Within DFT-r2SCAN, Li4Zn(NH2)6 in C222_1 is found to have an avg. Bader charge (Li) of 0.88 e, an avg. Bader charge (Zn) of 1.10 e, an avg. Bader charge (N) of -1.43 e and an avg. Bader charge (H) of 0.33 e.